Simulation summary

1. a-InGaZnO₄, In atom (neighbours O at 2.07, 2.12, 2.12 and 2.27 Å; H at 1.80 Å; nearest metal Zn at 2.99 Å; 1.8 Å from the defect) at an O vacancy holding one H (charge 0; as H on metal; the missing O was bonded to 3 In; nearest metals In at 2.0 Å, In at 2.2 Å, In at 2.3 Å, Zn at 3.1 Å and In at 3.1 Å): HSE06 on r²SCAN geometries (remark: a learned potential made the glass; the structure isn't a minimum in HSE06; it may ionize in a larger cell; this form is never the stable one in HSE06) integrated s spin density within the atom's PAW sphere -0.004 electrons, np↑ − np↓ within the atomic PAW sphere 0.000 electrons, net spin of d character in the atom's projector augmented-wave sphere 0.006 electrons